Simulation summary

1. O vacancy with added F near the interface of amorphous Al2O3 on β-Ga2O3(-201), 1.1 Å into the β-Ga2O3 from interface 1: r2SCAN (remark: one site in one model; shallow levels aren't counted) stable charge across the gap of β-Ga2O3 1 e